First-principles data

Calculations on Cu6As2PS7 [Pm] (long dopant–dopant distance) with WC (remark: doubtful: it includes the strain energy of another functional's geometry) yield a pair interaction energy E_int (negative values indicate attraction) of -0.058 eV. Calculations on Ag_Cd (site 2 of 3) in Cd3Zn4Te7 [R3m] (sublattice concentration 1/9) with r2SCAN+D3(BJ) (remark: doubtful: the moment doesn't fit the electron count, so bands are partly filled on this k-mesh) yield a computed widest DOS gap near the Fermi level EF of 1.006 eV and a computed electronic gap between occupied and empty levels of 0.000 eV. Calculations on the (110) facet of TiPtAu [I4mm] (9.4 Å thick layer) with LDA (remark: doubtful: it includes the strain energy of another functional's geometry) yield a surface energy γ of 2.03 J m⁻². Calculations on SnPbGe5Se5Te2 [Imm2] with LAK (remark: doubtful: it includes the strain energy of another functional's geometry) yield a ΔHf of -0.11 eV/atom. With PBEsol, we obtain for the (001) facet of Pd2Al [Pnma] (15.6 Å thick layer) a surface energy γ of 1.91 J m⁻². Calculations on RbNaCdO2 [C2/c] with r2SCAN yield a directional harmonic mean hole mass ⟨1/mh*⟩⁻¹ of 1.393 mₑ. Calculations on the (010) facet of ordered Sc0.5Ga0.25Al0.25N [C2/m] (6.1 Å thick layer) with r2SCAN yield an E_vac − E_CBM of 2.31 eV. Calculations on RhCo3 [P63/mmc] with PBEsol (remark: without LO-TO splitting) yield a highest optical phonon frequency at Γ of 277 cm^-1. With PBEsol, we obtain for the (110) facet of ordered InTe0.5S0.5 [Pmn21] (12.5 Å thick layer) a mean nearest-neighbour (NN) spacing of 2.611 Å, a slab thickness d between the centres of the outermost atoms of 9.881 Å and a smallest interatomic separation of 2.528 Å. Calculations on ZrTi2Ni9 [R-3m] with HSE12s yield a computed band gap of 0.00 eV. Calculations on the (010) facet of Hg3S2Se [Cc] (12.7 Å thick layer) with PBEsol yield an ionization energy of 5.39 eV. With HISS+SOC, we obtain for the (110) facet of Mg2RhAu [P4/mmm] (9.1 Å thick layer) a DOS near EF (about ±0.2 eV) of 0.264 states/eV per atom. With PBEsol, we obtain for the (11-20) surface of CoAg2Cu3 [P-3m1] (8.0 Å film) a surface energy γ of 1.42 J m⁻². Calculations on Mg substituting for Sc in ScZr3Ru4 [R-3m] (1 in 4) with HSE06 yield a DOS near EF (about ±0.4 eV) of 0.252 states/eV per atom. With PBEsol, we obtain for ordered Mg0.25Cd0.25Zn0.25Hg0.25S [I-4] a crystallographic density Dx of 4.826 g/cc, a mean nearest-neighbour (NN) spacing of 2.393 Å, a cell parameter a of 5.687 Å, a unit-cell parameter c of 11.30 Å, a mean bond length at the Hg site for 4-fold coordination of 2.553 Å and a mean bond length at the Zn site for 4-fold coordination of 2.327 Å. With WC, we obtain for neutral Li_P in lithium cobalt phosphate (LiCoPO4) [C2/c] (supercell of 42 atoms) a net μ_spin per cell of 21.98 Bohr magnetons and a largest single-site spin moment (m_max) of 2.803 Bohr magnetons. With PET-OMat-S (machine-learned potential), we obtain for V2Ru [P-3m1] a c44 of 100.5 GPa, a polycrystalline Poisson's ratio ν (Hill average) of 0.313, a longitudinal acoustic velocity (polycrystalline average) of 6.468 km s⁻¹, a polycrystalline transverse sound velocity of 3.376 km s⁻¹ and a θD from elastic constants of 472.6 K. Calculations on BaCu2Al [C2/m] with HSE06 yield a computed band gap of 0.00 eV. With TASK, we obtain for the (001) surface of AuSn [Pnma] (11.1 Å film) an electron work function of 3.92 eV. Calculations on Ti_Ca in SrCaCuGe2Si [Fmmm] (sublattice concentration 1/4) with AM05 (remark: doubtful: the run may have ended in a false, metastable or unconverged electronic or spin state) yield a DOS near EF (about ±0.4 eV) of 0.389 states/eV per atom, a net μ_spin per cell of 0.002 Bohr magnetons and a largest single-site spin moment (m_max) of 0.002 Bohr magnetons. With SOGGA11, we obtain for Cd_Pd in SrPdIn [Pnma] (sublattice concentration 1/8) (remark: doubtful: it includes the strain energy of another functional's geometry) a substitutional energy of 0.80 eV. Calculations on the (100) facet of NaIBr3 [P-1] (11.1 Å thick layer) with PBEsol yield a mean nearest-neighbour (NN) spacing of 2.701 Å, a slab thickness d between the centres of the outermost atoms of 11.75 Å and a smallest interatomic separation of 2.569 Å. Calculations on the (110) facet of CrRh2Te4 [C2/m] (3.8 Å thick layer) with PBEsol yield a mean nearest-neighbour (NN) spacing of 2.541 Å, a slab thickness d between the centres of the outermost atoms of 2.940 Å and a smallest interatomic separation of 2.507 Å. Calculations on neutral Si_Sn in ordered Ge0.5Si2Sn0.5C2 [I-4] (supercell of 40 atoms) with HSE06 yield an average nearest-neighbor outward relaxation at the defect site of -0.214 Å and a greatest distance moved by any host atom of 0.215 Å. With PBEsol, we obtain for Te_Sb in Ga4NP2Sb [Pmm2] (sublattice concentration 1/4) a substitutional energy of -0.29 eV. With PET-MAD-S 1.6 (machine-learned potential), we obtain for Li2MgZrS4 [P2/m] a VRH shear modulus G of 36.84 GPa, a Young's modulus (Voigt–Reuss–Hill average) of 90.39 GPa, a maximum phonon frequency at Γ (simulation cell) of 361.3 cm^-1, a polycrystalline Poisson's ratio ν (Hill average) of 0.227, a longitudinal acoustic velocity (polycrystalline average) of 5.907 km s⁻¹ and a polycrystalline transverse sound velocity of 3.511 km s⁻¹. Calculations on W_Mo in MoCuAl4 [P4/mmm] (sublattice concentration 1/4) with PBEsol yield a DOS near EF (about ±0.4 eV) of 0.489 states/eV per atom. With r2SCAN, we obtain for the (100) facet of MoRuAl4 [Cmmm] (9.0 Å thick layer) a computed band gap of 0.00 eV. Calculations on neutral V_N (next to 4 In) in In5GaN6 [P2] (supercell of 24 atoms) with HSE06 yield a computed widest DOS gap near the Fermi level EF of 1.419 eV and a computed electronic gap between occupied and empty levels of 0.000 eV. Calculations on the (101) facet of tetragonal calcium chloride (13.9 Å thick layer) with r2SCAN yield an ionization energy of 7.56 eV. Calculations on the (110) facet of TiPt2Al [P4/mmm] (4.0 Å thick layer) with MS-B86bl yield a DOS near EF (about ±0.2 eV) of 0.729 states/eV per atom. Calculations on the (100) facet of ScPd2In7 [I4/mmm] (6.8 Å thick layer) with PBEsol yield an electron work function of 4.27 eV.